Formula & System & Functional & Remark & Deformation energy of the glass at the diffusion transition state [eV] \\
\hline
sodium interstitial in amorphous Y$_{2}$O$_{3}$ & charge state q = +1, arithmetic mean over cells & r²SCAN & a learned potential made the glass & 1.08 \\